Simulation summary

When Mg₃CoNi₂ in Fd3̄m is calculated with r²SCAN, the volume is 15 Å³/atom.
When Cs₂PaUO₆ in Fm3̄m is calculated with HSE, the volume is 17 Å³/atom.
We ran r2SCAN+rVV10 on Sr₂GeO₃Se in Cmc2₁ and found that its volume is 19 Å³/atom.
We ran r²SCAN on NaNbNi₂Sb₂ in I4̄2d and found that its volume is 18 Å³/atom.